Computed values

r2SCAN+rVV10 gives the reaction O-H* + AlH3(NEtMe2) → O-AlH2(NEtMe2)* + H2 (first ligand exchange) on α-Al$_{2}$O$_{3}$(0001), hydroxylated, 15.3 bridging OH groups/nm² (1.37 nm² slab cell) a length of the newly formed Al-O bond in the product of 1.73 Å.

RPBE-D3//r2SCAN+rVV10 gives AlCl3 on NH2/H-terminated Si(100)-(2×1), one of each per dimer, with the NH2 groups all on one side of the dimer row (coverage 0.85 per nm², intact) (remark: not checked against measurements; counts from the monomer, though the vapour can be largely dimers) a ΔE$_{ads}$ (negative means binding) of -1.93 eV.

HSE06 ΔSCF on r2SCAN geometries predicts that Al on Ga's site next to Si on Ga's site in beta-Ga2O3 (space group C2/m) (charge +1, on the Ga site with 6 O at 1.94 to 2.07 Å and the Ga site with 4 O at 1.84 to 1.87 Å, atom: O with 1 Si at 1.66 Å and 1 Al at 2.00 Å, 1.7 Å from the defect) (remark: such values missed their lab check) has an O 1s core-level shift relative to the same site in the perfect crystal of 0.75 eV and an O 1s core-level binding energy shift relative to the average over O sites in the perfect crystal of 0.85 eV.

r2SCAN meta-GGA predicts that an In atom (bonded to 5 O at 2.02 to 2.21 Å) in amorphous mixed oxide of indium, gallium and zinc in the atomic proportions 5:1:3 (pristine, quenched model 2) (remark: such values missed their lab check, which had only other elements; a learned potential made the glass; the sign means little, as η is near 1) has a quadrupole coupling constant C_Q of ¹¹⁵In of -177 MHz and an EFG tensor asymmetry of 0.97.

HSE06 on r2SCAN geometries gives an O atom (bonded to 2 In and 1 Ga; 3.90 Å from the defect) at an O vacancy holding one H (charge +1; as H on metal; the missing O was bonded to 1 In and 2 Zn; nearest metals Zn at 1.8 Å, In at 2.2 Å, Zn at 2.3 Å, In at 2.8 Å and Ga at 3.1 Å) in amorphous phase of InGaZnO$_{4}$ (270 K/ps quench) (remark: such values missed their lab check; a learned potential made the glass; includes a lasting rearrangement of the glass) a ¹⁷O QCC (C_Q) of 4.04 MHz.

rev-vdW-DF2 gives Ta(NMe2)5 adsorbed on bare W(110) (associative (non-dissociative) adsorption at 0.88 nm⁻²) (remark: the same calculation in r2SCAN+rVV10 missed its lab check; partly dissociated, with a bond stretched by over 18%; at best metastable, as a reacted form is lower in r2SCAN+rVV10) a ΔE$_{ads}$ (negative means binding) of -2.12 eV.

B3LYP-D4/C-PCM predicts that the third transition state in the aqueous cleavage of the B-O bond of BF2-OSi(OH)3 (a cluster model of borosilicate glass) by water (helped by H3PO4) (3 further explicit waters, etchant at 1 mol/L, associative path; at this point: B-O breaks) has a length of the B–O bond to the leaving group of 2.193 Å and an abs(ν$_{imag}$) of 73 cm^-1.

harmonic transition-state theory on RPBE//rev-vdW-DF2 predicts that RhCl3(ads) → RhCl2(ads) + Cl(ads) on RhAl(110) with mixed Al/Rh termination (remark: it probably has a faster way to split) has a base-10 logarithm of the forward reaction rate constant in s⁻¹ at 200 °C of 12.1, a base-10 logarithm of the forward reaction rate constant in s⁻¹ at 300 °C of 12.2, a base-10 logarithm of the forward reaction rate constant in s⁻¹ at 400 °C of 12.2, a log10 of the reverse rate constant in s⁻¹ at 300 °C, per site at unit coverages of 4.0 and a log₁₀ of the surface reaction probability per collision from the gas phase at 300 °C of 0.0.

PBEsol ΔSCF on HSE06 geometries gives a Ga atom (bonded to 3 N at 1.93 to 1.95 Å; 1.9 Å from the defect's centre; 5.9 Å into the GaN from the interface at the Ga face (0001) of GaN) at an N vacancy (charge +1; 5.9 Å into the GaN from the interface at the N face (000-1) of GaN) in a stack of SiO$_{2}$ on polar GaN surfaces (remark: atoms' shifts narrowly missed their lab check; one small model of the interface) a Ga 2p core-level shift relative to the same atom in the defect-free structure of 0.53 eV, an initial-state term of ΔE$_{B}$(Ga 2p) relative to the same atom in the defect-free model of 0.93 eV and a ΔE$_{B}$^final(Ga 2p), screening term only, vs. the same atom without the defect of -0.40 eV.

ωB97M-V//ωB97X-D3(BJ) predicts that the reaction OCH$_{2}$CF$_{3}$⁺(g, rearranged) → CF$_{3}$CH$_{2}$(g) + O⁺(g) (parent molecule: 2,2,2-trifluoroethoxyl radical) (remark: not checked against measurements; unsure, as CCSD(T) disagrees) has an energy of dissociation at 0 K of 9.95 eV.

r2SCAN meta-GGA gives B$_{\mathrm{i}}$ in α-quartz silicon(IV) oxide (charge -1, C1 symmetry, local vibrational mode: the highest of 2, mainly a stretch of O-B) a fraction of the mode's kinetic energy localized on the defect's B atom of 0.54, a mode kinetic energy fraction on O at 1.31 Å from the defect's B of 0.42 and an angle of the mode eigenvector to the crystallographic c axis at the defect's boron atom of 42 °.

ωB97M-V//ωB97X-D3(BJ) gives FeI(CO) → Fe(CO) + I (gas phase) (remark: not checked against measurements; a ground state's spin is unsure) a bond dissociation energy D_0 of 3.73 eV.

B3LYP-D4/C-PCM gives the first transition state in the aqueous cleavage of the Ge-F bond of Ge(OH)3-F by HCl (3 further explicit waters, etchant at 1 mol/L, its parts already together, associative path; at this point: Ge-Cl forms) a length of the Ge–F bond to the leaving group of 1.760 Å, an abs(ν$_{imag}$) of 32 cm^-1, a forming Ge–Cl bond distance of 3.111 Å and a forming bond–leaving group bond angle of 169 °.

DFT-LDA predicts that Si-doped tetragonal ZrO$_{2}$ (P42/nmc) with 6.25% of the cation sites substituted (epitaxial constraint: polar phase (001), biaxial strain +2%, orientation of lowest energy for this phase, 1 SQS, Zr$_{30}$Si$_{2}$O$_{64}$) (remark: the same calculation in r2SCAN+rVV10 missed its lab check; the tetragonal cell is distorted, and is tetragonal only on average) has a total energy minus that of the monoclinic film of 25.7 meV per formula unit.

rev-vdW-DF2//r2SCAN+rVV10 gives the ligand transfer O* + SOCl2 → O-SOCl* + Cl*, which hands Cl to a top In atom (originally bonded to 5 O) on bare bixbyite-type In$_{2}$O$_{3}$(111) (lateral cell area of 1.78 nm²) (remark: not checked against measurements) an adsorption energy of the reactant in the initial state, negative when bound of -0.86 eV.

CCSD(T)//ωB97X-D3(BJ) predicts that dissociative electron attachment to gas-phase ReO$_{2}$Br yielding ReOBr⁻ + O (remark: not checked against measurements; some of this molecule's thresholds have a large triples correction) has a thermodynamic energy threshold E$_{thr}$ at 0 K of 4.63 eV.

optB88-vdW//rev-vdW-DF2 predicts that adsorbed RhCl(CO)$_{2}$ on Rh(111) with preadsorbed O at 6.0 atoms/nm² (simulation cell of 1.01 nm² in the surface plane) (remark: the same calculation in rev-vdW-DF2 missed its lab check on clean surfaces) has a binding energy to the surface (negative if bound) of -2.62 eV and an adsorption energy penalty vs. the clean surface (positive = weaker binding) of 0.92 eV.

r2SCAN+rVV10 gives a neutral As atom on Si's site in clean Si(001)-2×1, with its top layer of Ge (2.36 nm² cell) (remark: this method missed its lab check; may include the trapping of the dopant's carrier) a ΔE(9→2), negative when favorable of -0.48 eV, an E$_{seg}$(9→3), inter-row site, negative = favourable of -0.14 eV, an E(layer 3, under a dimer row) − E(layer 9) of -0.31 eV, a segregation energy to the 4th atomic layer from the 9th, between the dimer rows (negative = energetically favored) of -0.17 eV, a ΔE(9→4) under a dimer row, negative when favorable of -0.36 eV and an E$_{seg}$, 9th → 6th layer (negative if favorable) of -0.12 eV.

rev-vdW-DF2//r2SCAN+rVV10 gives an inhibitor layer of butylamine (bound by BuNH2 → C4H11N*) on amorphous Si$_{3}$N$_{4}$ with surface densities of 4.3 NH$_{2}$ and 4.3 NH per nm² (lateral cell area: 1.16 nm²) (remark: r2SCAN+rVV10 missed its lab check on layers' densities and losses; another form might fill its gaps; one patch of a glass that a learned potential made; sensitive to the site; the slab has a lower form) a differential adsorption reaction energy per molecule, 0.9 → 1.7 molecules/nm² (negative = exothermic) of -0.63 eV and a differential adsorption reaction energy per molecule, 1.7 → 2.6 molecules/nm² (negative = exothermic) of 0.41 eV.

scalar-relativistic r2SCAN gives an isolated pair of neutral Zr and I atoms (lowest electronic state found, spin-unrestricted) a ⟨S²⟩(R = 2.4 Å) of 3.76.

r2SCAN on HSE06 geometries gives Ni$_{\mathrm{Ga}}$ in wurtzite gallium mononitride (charge 0, spin 3/2, about C3v symmetry, nucleus: Ga with 4 N at 1.94 to 1.96 Å, 3.17 Å from the atom with the most spin, mean of 3 alike, the lower in isotropic coupling's size of 2 such) (remark: the isotropic part lacks core polarization; in a test radical the isotropic part was over 25% off the all-electron value) a ⁶⁹Ga isotropic hyperfine coupling of -4.39 MHz and a Ga-69 dipolar hyperfine constant A$_{dip}$ (A∥ = A$_{iso}$ + 2A_dip) of 0.90 MHz.

r2SCAN meta-GGA predicts that an O atom (bonded to 4 Zn; 3.65 Å from the defect) at interstitial H (charge -1; as a hydroxyl; nearest metals Zn at 2.5 Å, Zn at 2.5 Å, Zn at 2.6 Å, Zn at 2.6 Å and Zn at 3.1 Å) in amorphous Ga-Zn-O with Ga:Zn = 1:5 (remark: such values missed their lab check; a learned potential made the glass; metals trap two of the electrons, and in HSE06 such forms are almost never as stable as charge +1; includes a lasting rearrangement of the glass) has a ¹⁷O QCC (C_Q) of 1.84 MHz and an EFG tensor asymmetry of 0.82.

ωB97X-D3(BJ) gives gaseous InBr3(OMe2)⁺ (doublet, cation of: tribromo(dimethyl ether)indium) a maximum Hirshfeld atomic spin population for Br of 0.50 and a Hirshfeld spin population on the dimethyl ether ligand of 0.00.

harmonic transition-state theory on optB88-vdW//rev-vdW-DF2 gives the reaction Al(C2H5)Br2* → Al(C2H5)Br* + Br* on Al-terminated γ-TiAl(110) (remark: the same calculation in rev-vdW-DF2 missed its lab check on barriers) a base-10 logarithm of the forward reaction rate constant in s⁻¹ at 200 °C of 11.5, a base-10 logarithm of the forward reaction rate constant in s⁻¹ at 300 °C of 11.7, a base-10 logarithm of the forward reaction rate constant in s⁻¹ at 400 °C of 11.8, a log10 of the reverse rate constant in s⁻¹ at 300 °C, per site at unit coverages of 12.0 and a log₁₀ of the surface reaction probability per collision from the gas phase at 300 °C of 0.0.